Benchmark for Ba2SnS4 (P21/c)

### Density
| source | value | notes |
|---|---|---|
| r²SCAN+rVV10 | 4.31 g/cm³ | calculated |
| HSE06 | 4.22 g/cm³ | calculated |
| r2SCAN | 4.21 g/cm³ | calculated |
| lab | 4.24 g/cm³ | α, monoclinic, X-ray diffraction |